crystal; symmetry; case; functional; remark; result
CuAgZnSnS4; I-4; -; DFT-LDA; without LO-TO splitting; highest Γ-point phonon frequency 336 1/cm
3R-MoTe2; R3m; -1.5% biaxial strain in the (0001) plane; PBEsol on HSE06 bands + spin-orbit coupling; -; "directionally averaged hole mobility at 300 K 109.3 cm2/V·s; ⟨μh⟩ in the strained plane (300 K) 163.5 cm2/V·s"
LiTlS; P3m1; -; DFT (PBEsol); -; average electron effective mass 0.45 m_0
MoSe8TiW2; #156; -; r2SCAN+rVV10; -; volume per atom 21.0 Å^3/atom
Co9Ta2Ti; #164; -1.5% isotropic strain within the (0001) plane; PET-MAD-S 1.6 (machine-learned potential); -; lowest zone-centre optic mode frequency (negative when imaginary) 114.2 1/cm
Ga2InP3; #156; -1.6% isotropic strain within the (0001) plane; r2SCAN meta-GGA; -; "strain energy 6.507 meV per atom; mean in-plane normal stress in the tension-positive convention -2.955 GPa"
ilmenite-type O3SnZn; #148; -; HISS; -; lowest zone-centre optic mode frequency (negative when imaginary) 120.7 1/cm
Cs2PtSTe; Imm2; -; evGW0@PBEsol; -; calculated band-gap energy 2.24 eV
Zr5Co4Cu; P4/mmm; -; WC; -; calculated band-gap energy 0.00 eV
GaSi3Y4; #8; -; r2SCAN meta-GGA; -; electronic density of states near the Fermi level (within about 0.2 eV) 0.555 states/eV per atom
AlGa; #187; -; TPSS; -; electronic density of states near the Fermi level (within about 0.2 eV) 0.425 states/eV per atom
SSeSn2; #12; -; WC; doubtful: it includes the strain energy of another functional's geometry; heat of formation -0.45 eV/atom
RuTi3; #223; -; r2SCAN meta-GGA; -; electronic density of states near the Fermi level (within about 0.2 eV) 1.339 states/eV per atom
BiTe2; C2/m; -; DFT-LDA; -; lowest zone-centre optic mode frequency (negative when imaginary) 31.01 1/cm
AlHfIrRu; #216; -; HSE06 hybrid DFT; -; calculated band-gap energy 0.63 eV
Br3Hg2I; #8; at a pressure of 1 GPa; DFT-LDA; doubtful: it relaxed to a cell whose proportions differ from the given one's by over 8%; calculated band-gap energy 0.80 eV
Pt2AgAu5; I4/mmm; -; DFT-LDA; -; heat of formation 0.01 eV/atom
As2BrCISr2; #8; -; r2SCAN meta-GGA; -; heat of formation -1.03 eV/atom
AuCuLu10; #139; uniaxially strained by +2.4% along [001]; PET-OMAD-S (machine-learned potential); -; "strain energy 1.805 meV per atom; σ (uniaxial, tension positive) 1.014 GPa"
Be2SnGeBi2As2; C2; -; HSE06 hybrid DFT; doubtful; calculated band-gap energy 0.24 eV
AuRhO2; P63/mmc; -; DFT (PBEsol); -; ΘD (elastic) 308.1 K
FeNbO6Pb2; #123; -; r2SCAN meta-GGA; -; magnetization M 0.48 μB/atom
As3ScSe2Te4; #160; -; rVV10; -; heat of formation -0.37 eV/atom
TaAu3; P-6m2; -; optB88-vdW; -; calculated band-gap energy 0.00 eV